Simulation summary

formula & symmetry & method & remark & formation energy [eV per atom] \\
\hline
Zr$_2$RuRh & Fm-3m & DFT-HSE06 & doubtful: it includes the strain energy of another functional's geometry & -0.9 \\
LiAgB$_2$Se$_4$ & I-4 & DFT-HSE06 & - & -0.4 \\